Calculated properties

With DD-PBE0, we obtain for N on O's site in amorphous InGaZnO4 (at an O site originally bonded to Zn at 1.97 Å, In at 2.06 Å, In at 2.20 Å, In at 2.21 Å) (remark: a learned potential made the glass; not checked against measurements, and a related check on crystals missed; one site in one model) a reaction energy for filling the oxygen vacancy with ½N2 (charge state 0 → -1, Fermi level at the CBM, negative if favorable) of 0.21 eV and a reaction energy for filling the oxygen vacancy with ½N2 (charge state +2 → -1, Fermi level at the CBM, negative if favorable) of -1.12 eV.

With rev-vdW-DF2, we obtain for solid Ti(C4H12AsClN2)(NMe2)Cl3 (C4H12AsClN2 has SMILES CN(C)[As](Cl)N(C)C) (molecular crystal, space group P21/c, 4 formula units per primitive cell) (remark: this method missed its lab check on differences between like compounds; this functional's sublimation energies depend on the pseudopotentials) a sublimation energy at 0 K without ZPE of 131.1 kJ/mol, a heat of sublimation at 298 K (approximated as static energy − 2RT) of 126.2 kJ/mol, a static sublimation energy without molecular relaxation of 136.8 kJ/mol and an energy of the gas-phase optimised molecule relative to the isolated molecule in its crystal conformation of -5.7 kJ/mol.

With PBE0-D3(BJ)/SMD//B3LYP-D4 with 12 explicit outer waters, we obtain for the ionization equilibrium [Pd(OH)3(H2O)]⁻ ⇌ H⁺ + [Pd(OH)4]²⁻ in water (remark: the same calculation in ωB97M-V/SMD missed its lab check; the method's mean absolute error on like measurements is 2.2 log units) an acid ionization constant (pK_a) at 25 °C of 10.6.

With HSE06, we obtain for O incorporated on the N sublattice (O_N) in zinc-blende BN (in its lowest form at each charge) (remark: not checked against measurements) a lowest principal value of the elastic dipole tensor for q = -1, E_F = E_VBM (positive = expansive) of 3.5 eV, an elastic dipole P_mid (intermediate eigenvalue, positive for outward expansion of the crystal), charge -1, E_F = VBM of 13.7 eV and a largest principal value of the elastic dipole tensor in charge state -1 with the Fermi level at the VBM (positive for lattice expansion) of 17.9 eV.